Within HSE, cubic strontium titanate is found to have a theoretical E_gap of 3.27 eV. Measurements on SrTiO3 (Pm-3m) find a band gap of 3.2 eV (298 K).